First-principles data

When the (100) face of Sc4InN5 [C2/m] (13.8 Å thick film) is calculated with DFT (PBEsol), the surface energy is 3.31 J/m2. We ran DFT (PBE) on the (110) surface of MnCo2Ge [Fm-3m] (4.0 Å film) (remark: doubtful: it includes the strain energy of another functional's geometry) and found that its surface energy is 2.11 J/m2. When the (100) face of CoNiAl2 [P21] (13.7 Å thick film) is calculated with EAM (force field), the surface energy is 2.50 J/m2. When the (010) face of AuSe [C2/m] (5.6 Å thick film) is calculated with DFT (PBE) (remark: doubtful: it includes the strain energy of another functional's geometry), the surface energy is 0.63 J/m2.